When CuAl2PN4 (120) (space group Pmn21) is calculated with r2SCAN+rVV10, the surface energy γ is 2.3 J/m^2. When Cs2HfW2TeO12 (010) (space group C2/m) is calculated with DFT (r2SCAN), the surface energy γ is 1.0 J/m^2. When ordered CsDySe0.5S1.5 (01-12) (space group R-3m) is calculated with r2SCAN+rVV10, the surface energy γ is 0.5 J/m^2. We ran DFT (r2SCAN) on Zr6Ni7Sn6 (110) (space group C222) and found that its surface energy γ is 2.0 J/m^2. We ran DFT (r2SCAN) on the (001) surface of Sr7ZnIr16O48 (space group Cm) (remark: may be polar) and found that its surface energy γ is 0.8 J/m^2. When Ir2TaO6 (100) (space group P42/mnm) is calculated with DFT (r2SCAN), the surface energy γ is 1.8 J/m^2. When Nd4O5Se (01-13) (space group P-3m1) is calculated with DFT (r2SCAN), the surface energy γ is 1.0 J/m^2. We ran r2SCAN+rVV10 on Lu2HfSnS6 (111) (space group Fdd2) and found that its surface energy γ is 0.6 J/m^2. When Sc2ON (001) (space group I41/amd) is calculated with DFT (PBEsol), the surface energy γ is 1.4 J/m^2. When tetragonal As2O5 (201) is calculated with r2SCAN+rVV10, the surface energy γ is 1.0 J/m^2. When UCo2B2 (114) (space group I4/mmm) is calculated with DFT (r2SCAN), the surface energy γ is 2.3 J/m^2. When TiTa2Co2CuInSn2 (141) (space group Imm2) (nonmagnetic calculation) is calculated with DFT (r2SCAN) (remark: may be polar), the surface energy γ is 2.2 J/m^2. When GaB4As5 (120) (space group I-4) is calculated with DFT (r2SCAN), the surface energy γ is 1.2 J/m^2. When Mg2V4B9 (0001) (space group R-3m) is calculated with DFT (r2SCAN), the surface energy γ is 0.6 J/m^2. We ran DFT (r2SCAN) on the (100) surface of gamma-Ge3N4 (space group Fd-3m) and found that its surface energy γ is 1.9 J/m^2. We ran DFT (r2SCAN) on Sr3P2O (10-11) (space group R-3c) and found that its surface energy γ is 0.7 J/m^2. When Na3YI2Br4 (101) (space group P21/c) is calculated with DFT (r2SCAN), the surface energy γ is 0.2 J/m^2. When Co4Zn3Ga7 (10-10) (space group P63/mmc) is calculated with r2SCAN+rVV10, the surface energy γ is 1.4 J/m^2. When Ag5Pb3Zn8In(AsO4)12 (110) (space group C2) is calculated with DFT (r2SCAN) (remark: may be polar), the surface energy γ is 0.6 J/m^2. We ran DFT (r2SCAN) on SrCa2Ti2O7 (110) (space group Cmc21) and found that its surface energy γ is 1.2 J/m^2. We ran DFT (r2SCAN) on Fe8Ga (001) (space group I4/mmm) and found that its surface energy γ is 2.2 J/m^2. We ran r2SCAN+rVV10 on Cs2AuH2 (21-2) (space group P21/m) (remark: perhaps lowered by a distortion) and found that its surface energy γ is 0.2 J/m^2. We ran r2SCAN+rVV10 on the (210) surface of Ba2PtH4 (space group Pnma) and found that its surface energy γ is 0.6 J/m^2. We ran DFT (r2SCAN) on Be2BPN4 (100) (space group Pc) (remark: may be polar) and found that its surface energy γ is 2.7 J/m^2.